Calculated properties

one-shot HSE06 on r²SCAN+rVV10 orbitals and geometries predicts that a free-standing (100) film of 6 cation layers cut from polar orthorhombic (Pca21) HfO2 (polar axis c, 1×2 cell, bare, doped with 1 Ba for Hf and 1 O vacancy per 51 Å² cell, dopants in the outermost cation layer) (remark: the same calculation in r2SCAN+rVV10 missed its lab check; the doped film is only metastable) has a barium segregation energy from the film interior, negative if favorable of -3.000 eV per Ba.

PBEsol on r²SCAN+rVV10 geometries gives a free-standing (-111) film of 6 cation layers cut from monoclinic (P21/c) ZrO2 (bare, doped with 1 Ba for Zr and 1 O vacancy per 44 Å² cell, dopants in the outermost cation layer) (remark: the same calculation in r2SCAN+rVV10 missed its lab check) a barium segregation energy from the film interior, negative if favorable of -2.743 eV per Ba.